Computed values

crystal, space group, system, method, remark, result
Mo2ZrO8, #164, "substitutional arsenic on the molybdenum site (AsMo), 25% As substitution", rev-vdW-DF2, -, net μ_spin per cell 1.003 μB; largest local spin magnetic moment μ_spin 0.459 μB
Hg7MnS8, #42, two dopants in close proximity, r2SCAN+rVV10, -, net μ_spin per cell 9.926 μB; largest local spin magnetic moment μ_spin 4.314 μB; pair interaction energy (negative = attractive) 0.019 eV
C3N, #65, "substitutional sulfur on the nitrogen site (SN), 6.25% S substitution", r2SCAN+D3(BJ), -, net μ_spin per cell 0.961 μB; largest local spin magnetic moment μ_spin 0.393 μB
MnCaBaTe3, #63, "neutral antisite manganese on the tellurium sublattice (MnTe) (6-fold site), supercell of 36 atoms", LDA, not the ground state, net μ_spin per cell 33 μB; largest local spin magnetic moment μ_spin 4.313 μB
InLa3O6, #36, "substitutional arsenic on the oxygen site (AsO) (site 4 of 4), substitution level 1/24", PBEsol, -, net μ_spin per cell 1 μB; largest local spin magnetic moment μ_spin 0.412 μB
NbAu2, P6/mmm, "Ti substituting for Au, 1 in 18", MS0, doubtful, net μ_spin per cell 2.3 μB
Zn3S2Te, #186, "substitutional arsenic on the tellurium site (AsTe), substitution level 1/6", PBEsol, doubtful, net μ_spin per cell 0.218 μB; largest local spin magnetic moment μ_spin 0.043 μB
HgTl2CaF6, #1, "neutral fluorine-site vacancy (VF) (site 5 of 6), supercell of 30 atoms", vdW-DF2, "doubtful: the moment doesn't fit the electron count, so bands are partly filled on this k-mesh", net μ_spin per cell 0.530 μB; largest local spin magnetic moment μ_spin 0.191 μB
Al2Si2O7, #14, "neutral aluminum-site vacancy (VAl), supercell of 44 atoms", r2SCAN+D4, -, net μ_spin per cell 3 μB; largest local spin magnetic moment μ_spin 0.663 μB
Tm2Ba3O5Cl2, #139, "neutral barium-site vacancy (VBa) (12-fold site), supercell of 24 atoms", r²SCAN, -, net μ_spin per cell 10 μB; largest local spin magnetic moment μ_spin 2.097 μB
NiNaF3, #63, "neutral fluorine-site vacancy (VF) (site 2 of 2), supercell of 30 atoms", PBEsol+SOC, not the ground state, net μ_spin per cell 10.98 μB; largest local spin magnetic moment μ_spin 1.661 μB; maximum on-site orbital magnetic moment (absolute value) 0.149 μB
LiBrF4, #82, "substitutional sulfur on the bromine site (SBr), 12.5% S substitution", rMS-RPBEl, -, net μ_spin per cell 1 μB; largest local spin magnetic moment μ_spin 0.423 μB
MgGeP2O8, #12, "neutral germanium-site vacancy (VGe), supercell of 48 atoms", PBEsol, -, net μ_spin per cell 0.000 μB; largest local spin magnetic moment μ_spin 0.424 μB
Ba2FeGe2O7, P-421m, "neutral Fe vacancy, 48-atom cell", PBEsol, -, net μ_spin per cell 14 μB; largest local spin magnetic moment μ_spin 3.607 μB
15R-ZnS, -, "substitutional niobium on the zinc site (NbZn) (site 4 of 5), 6.67% Nb substitution", r²SCAN, -, net μ_spin per cell 2.992 μB
Ca2RuAg3O6, C2/m, "Hg substituting for Ag (3-fold site), 1 in 9", r²SCAN, not the ground state, net μ_spin per cell 8 μB; largest local spin magnetic moment μ_spin 1.735 μB
MgZn3Se4, P-43m, "neutral Mg vacancy, 32-atom cell", TM, "doubtful: the moment doesn't fit the electron count, so bands are partly filled on this k-mesh", net μ_spin per cell 0.888 μB; largest local spin magnetic moment μ_spin 0.098 μB
α-SnO, -, "substitutional cobalt on the tin site (CoSn), substitution level 1/16", HSE12, -, net μ_spin per cell 3 μB; largest local spin magnetic moment μ_spin 2.654 μB
Mg2CuInSe4, Cm, "neutral In vacancy, 32-atom cell", LDA, doubtful, net μ_spin per cell 0.914 μB; largest local spin magnetic moment μ_spin 0.150 μB
wurtzite SiC, -, "substitutional gold on the silicon site (AuSi), 6.25% Au substitution", r²SCAN, -, net μ_spin per cell 3 μB; largest local spin magnetic moment μ_spin 0.428 μB
ZrGe2O6, C2/c, "Bi substituting for Zr, 1 in 4", PBEsol, -, net μ_spin per cell 1 μB; largest local spin magnetic moment μ_spin 0.169 μB
AlInPSb, #1, "neutral indium-site vacancy (VIn) (site 2 of 4), supercell of 32 atoms", rVV10, "doubtful: the moment doesn't fit the electron count, so bands are partly filled on this k-mesh", net μ_spin per cell 1.881 μB; largest local spin magnetic moment μ_spin 0.218 μB
TaAgO3, #167, "substitutional zirconium on the tantalum site (ZrTa), substitution level 1/8", AM05, doubtful, net μ_spin per cell 0.341 μB; largest local spin magnetic moment μ_spin 0.018 μB
ThFe4P12, Im-3, "neutral P vacancy, 34-atom cell", mTASK, -, net μ_spin per cell 1 μB; largest local spin magnetic moment μ_spin 0.414 μB
LiMgInO3, Imm2, "N substituting for O (site 3 of 3), 1 in 15", TM, -, net μ_spin per cell 1 μB; largest local spin magnetic moment μ_spin 0.525 μB
ZrHf2Ba3O9, #164, "neutral barium-site vacancy (VBa) (site 1 of 2), supercell of 45 atoms", HLE16, -, net μ_spin per cell 2 μB; largest local spin magnetic moment μ_spin 0.129 μB
Ga6Te5Se, -, "Hg substituting for Ga (site 2 of 6) in a sheet, 1 in 18", r2SCAN+D3(BJ)-ATM, -, net μ_spin per cell 1 μB; largest local spin magnetic moment μ_spin 0.127 μB
TiZrBa2O6, #225, "neutral antisite zirconium on the barium sublattice (ZrBa), supercell of 30 atoms", r2SCAN+D3(BJ)-ATM, "doubtful: the moment doesn't fit the electron count, so bands are partly filled on this k-mesh", net μ_spin per cell 1.875 μB; largest local spin magnetic moment μ_spin 0.608 μB
AgZn2AlSe4, I-42m, "Sb substituting for Se, 1 in 16", PBEsol, doubtful, net μ_spin per cell 0.332 μB; largest local spin magnetic moment μ_spin 0.068 μB
KCr3O8, P-1, "neutral Cr vacancy (6-fold site), 36-atom cell", PBEsol+U, -, net μ_spin per cell 3 μB; largest local spin magnetic moment μ_spin 1.706 μB
tiemannite (HgSe), -, "substitutional cobalt on the mercury site (CoHg), 12.5% Co substitution", PBEsol+U+SOC, -, net μ_spin per cell 2.96 μB; largest local spin magnetic moment μ_spin 2.496 μB; maximum on-site orbital magnetic moment (absolute value) 0.197 μB
ilmenite NiTiO3, R-3, "Y substituting for Ti, 1 in 8", LDA, not the ground state, net μ_spin per cell 15.01 μB; largest local spin magnetic moment μ_spin 1.469 μB